1. TiRuIrSn (No. 44): r2SCAN+D3(BJ)-ATM density of states within about 0.4 eV of the Fermi energy 0.324 states/eV per atom